amorphous Si52H25C23 at 2.187 g/cm³ was studied in r2SCAN+rVV10 (remark: a learned potential made the glass), where its system pressure equals -1.2 GPa.

Within r2SCAN+rVV10, non-crystalline Si11C89 (at.%, 3.020 g/cc) (remark: a learned potential made the glass) is found to have a system pressure of 8.3 GPa.

non-crystalline Si5C95 (at.%, 3.284 g/cc) was studied in r2SCAN+rVV10 (remark: a learned potential made the glass), where its system pressure equals 7.4 GPa.

Within r2SCAN+rVV10, non-crystalline Si18B49C6N27 (at.%, 2.467 g/cc) (remark: a learned potential made the glass) is found to have a system pressure of -1.1 GPa.

non-crystalline Si72C28 (at.%, 2.301 g/cc) was studied in r2SCAN+rVV10 (remark: a learned potential made the glass), where its system pressure equals -7.2 GPa.

amorphous B51N35C14 at 2.341 g/cm³ was studied in r2SCAN+rVV10 (remark: a learned potential made the glass), where its system pressure equals -1.3 GPa.

amorphous Si50N39H11 at 2.552 g/cm³ was studied in r2SCAN+rVV10 (remark: a learned potential made the glass), where its system pressure equals -1.4 GPa.

Within r2SCAN+rVV10, amorphous B77C12Si6N5 at 1.938 g/cm³ (remark: a learned potential made the glass) is found to have a system pressure of -7.1 GPa.

Within r2SCAN+rVV10, non-crystalline Si40N55H5 (at.%, 2.577 g/cc) (remark: a learned potential made the glass; the glass is under strong stress) is found to have a system pressure of -10.2 GPa.

non-crystalline Si66B34 (at.%, 2.258 g/cc) was studied in r2SCAN+rVV10 (remark: a learned potential made the glass), where its system pressure equals -3.4 GPa.

amorphous N55Si45 at 3.076 g/cm³ was studied in r2SCAN+rVV10 (remark: a learned potential made the glass), where its system pressure equals -2.2 GPa.

non-crystalline Si29C71 (at.%, 2.052 g/cc) was studied in r2SCAN+rVV10 (remark: a learned potential made the glass), where its system pressure equals -4.3 GPa.

Within r2SCAN+rVV10, non-crystalline Si63C10N27 (at.%, 2.537 g/cc) (remark: a learned potential made the glass) is found to have a system pressure of -2.9 GPa.

non-crystalline Si35B11C46H8 (at.%, 2.698 g/cc) was studied in r2SCAN+rVV10 (remark: a learned potential made the glass), where its system pressure equals -4.0 GPa.

Within r2SCAN+rVV10, an amorphous solid of 5.0% H, 53.5% N, 41.5% Si by atoms, at 2.8 g/cm³ (remark: a learned potential made the glass) is found to have a system pressure of -6.6 GPa.

non-crystalline Si71C23O6 (2.424 g/cc) was studied in r2SCAN+rVV10 (remark: a learned potential made the glass), where its system pressure equals -4.1 GPa.